First-principles data

r2SCAN predicts that the 119Sn Mössbauer spectrum of FrLiSnF6 (P312) has a Sn Mössbauer isomer shift with respect to CaSnO3 or SnO2 of -0.24 mm/s, a ΔEQ(Sn) of -0.08 mm/s, a Vzz at the Sn nucleus of 1.01 ×10²¹ V/m² and a quadrupole asymmetry parameter for tin of 0.00. r2SCAN gives the 119Sn Mössbauer spectrum of Sr3Pd4Sn2As2 (P-3m1) a Sn Mössbauer isomer shift with respect to CaSnO3 or SnO2 of 1.95 mm/s, a ΔEQ(Sn) of -0.21 mm/s, a Vzz at the Sn nucleus of 2.56 ×10²¹ V/m² and a quadrupole asymmetry parameter for tin of 0.00.